First-principles data

Li4(BH4)Cl3 (space group Cc) was studied in DFT (r2SCAN), where its net magnetic moment μ equals 0.00 Bohr magnetons per atom.
Within DFT (r2SCAN), LiAl2B4 (space group Immm) is found to have a net magnetic moment μ of 0.00 Bohr magnetons per atom.